{"compound": "Ti3NSe(110) surface", "space_group": "Cmcm", "system": "9.2 Å thick film", "method": "mBEEF", "remark": "doubtful: it includes the strain energy of another functional's geometry", "surface energy [J/m²]": 1.51}